orthorhombic scandium(III) selenide (Fddd, No. 70), (010) slab, 8.0 Å film; DFT-r2SCAN; VBM depth below vacuum: 5.53 eV
tetragonal CsAuH3 (I4/mmm, No. 139), (100) slab, 12.5 Å film; DFT-PBEsol; VBM depth below vacuum: 4.87 eV